Calculated properties

ωB97X-D3(BJ) gives gaseous TePhCl (name: chloro(phenyl)tellurium) a Hirshfeld partial charge on tellurium of 0.18 e, a Hirshfeld charge on the phenyl ligand of 0.00 e and a Hirshfeld partial charge on chlorine of -0.18 e.